{"compound": "Ti4Bi3Sb", "space_group": "R3", "method": "MS-PBEl", "remark": "doubtful: it includes the strain energy of another functional's geometry", "mixing enthalpy with respect to P213 TiBi and P213 TiSb [meV/atom]": 4.754}